Q: What does vdW-DF3-opt2 give for ordered YSc0.5In0.5N2 (No. 47)?
A: The mean atomic volume is 13.4 Å³/atom.

Q: What does rVV10 give for TiTeHI (No. 160) (remark: without LO-TO splitting)?
A: The ω_max(Γ) is 838 cm-1.

Experimentally, unstrained V3Ga (β, Cr3Si type, Pm-3n) has a band gap of 0 eV (a metal, no gap).
Q: What does hybrid DFT (HSE06) give for vanadium-gallium (No. 223) (in the unit cell of Nb3Ga)?
A: The calculated E_gap is 0.00 eV.

Task: estimate the hybrid DFT (HSE06) result for Ba3Al2MoO9 (No. 164) (under 4 GPa pressure).
Answer: mean atomic volume 12.0 Å³/atom

Task: estimate the DFT (r2SCAN) result for In3BN3P (P3m1) (+2% biaxial strain in the (11-20) plane).
Answer: mean atomic volume 15.2 Å³/atom

Task: estimate the DFT (r2SCAN) result for Rb2AuAs (No. 63).
Answer: formation energy -0.61 eV per atom

Q: What does DFT-PBEsol give for Zr2Ag3 (No. 139)?
A: The unscreened plasma energy averaged over polarisation directions is 3.099 eV, the ħω_p,ab is 3.332 eV, the ħω_p,c is 2.570 eV, the ρ0λ averaged over transport directions is 14.31 10⁻¹⁶ Ω m², the basal-plane ρλ is 12.02 10⁻¹⁶ Ω m² and the ρλ along the c-axis is 23.12 10⁻¹⁶ Ω m².

Task: estimate the GAM result for NaAlSi (No. 187).
Answer: softest optical mode frequency at q = 0 (negative if unstable) 125.8 cm-1